Task: estimate the r²SCAN+rVV10 result for the reaction Zr-O-H* + TiCl4 → Zr-O-TiCl3* + HCl (next cycle's ligand exchange; following O-H* + ZrCl4 → O-ZrCl3* + HCl and then O-ZrCl3* + H2O → O-ZrCl2(OH)* + HCl and then O-ZrCl2(OH)* + H2O → O-ZrCl(OH)2* + HCl and then O-ZrCl(OH)2* + H2O → O-Zr(OH)3* + HCl; the grafted Zr is bonded to one O and one OH of the surface) on α-cristobalite SiO2(101) with 4.9 single silanols per nm² (1.63 nm² cell) (remark: other bonds change too; charges from the smooth valence density).
Answer: atoms-in-molecules (Bader) charge on the reacting oxygen in the activated complex -1.20 e, atoms-in-molecules (Bader) charge on the reacting hydrogen in the activated complex 0.45 e, atoms-in-molecules (Bader) charge on the reacting titanium in the activated complex 2.14 e and atoms-in-molecules (Bader) charge on the reacting chlorine in the activated complex -0.45 e